Computed values

## Ba$_{3}$NiSb$_{2}$O$_{9}$ in #194
r2SCAN results
bulk modulus B$_{0}$: 117 GPa